DFT results

solid Ir(C15H23Si2)(cod) (C15H23Si2 has SMILES C[Si](C)(C)c1cc([Si](C)(C)C)[c-]2ccccc12) (hypothetical molecular crystal, P21/c, primitive cell containing 4 f.u., structure prototype: the Co analog) was studied in rev-vdW-DF2, where its calculated density equals 1.676 g/cm^3 and its unit cell dimension along the unique axis equals 13.383 Å.